## NdRu2B2 [Fddd]
DFT (r2SCAN) results
reflectance (450 nm): 49 %
reflectance (550 nm): 52 %
reflectance (633 nm): 53 %
reflectance (650 nm): 53 %